Computed values

We ran WC on monoclinic CuHg2AlSe4 (Cm, monoclinic) (remark: doubtful: it includes the strain energy of another functional's geometry) and found that its enthalpy of formation is -0.36 eV atom⁻¹. We ran OFR2 on orthorhombic HfNb2Ta6C6 (Immm, orthorhombic) (remark: doubtful: it includes the strain energy of another functional's geometry) and found that its enthalpy of formation is -0.69 eV atom⁻¹.